DFT results

compound	space group	system	functional	remark	result
InAl$_{2}$N$_{3}$	Imm2	(001) in-plane biaxial strain of +2.4%	PET-MAD-S 1.6 (machine-learned potential)	-	strain-induced change in total energy 10.08 meV per atom; average in-plane stress (tensile positive) 5.483 GPa
Y$_{3}$N	R-3c	-	r2SCAN	-	density ρ 4.912 g/cc; mean distance to the closest neighbouring atom 2.448 Å; lattice parameter a 6.211 Å; c-axis lattice parameter 17.05 Å; mean bond length between the N site and its 6 nearest neighbours 2.448 Å
MgLa3Y2	P4/mmm	-	OFR2	-	average DOS within approximately ±0.2 eV of the Fermi level 1.470 states/eV per atom
YCd$_{2}$	P6/mmm	-	r2SCAN	-	average DOS within approximately ±0.2 eV of the Fermi level 0.655 states/eV per atom; average Fermi velocity 5.688 10⁵ m/s; polarization-averaged intraband plasma energy 5.341 eV; ab-plane unscreened plasma frequency 4.672 eV; Drude plasma frequency for light polarized along c 6.476 eV; directionally averaged resistivity–mean free path product 11.49 10⁻¹⁶ Ω m²
Na$_{6}$OTe$_{2}$	P-3m1	-	r²SCAN+D4	-	wavenumber of the lowest-lying optical phonon at the Brillouin zone centre (negative if imaginary) 42.50 cm⁻¹; direction-averaged optical dielectric constant 4.330; directionally averaged long-wavelength refractive index 2.081; double refraction (n$_{e}$ − n$_{o}$) 0.046
ordered Sr$_{2}$MgSb$_{1.5}$As$_{0.5}$	Cm	-	WC	-	electron effective mass m* 0.28 m_e
Zr2Si2TeSe	P4mm	+2% biaxial strain in the (110) plane	r2SCAN	-	volume 22 Å3/atom
ordered AlTe$_{0.5}$S$_{0.5}$	R3m	in the unit cell of Ga$_{2}$TeS	r2SCAN	without LO-TO splitting	ω$_{max}$(Γ) 326 cm⁻¹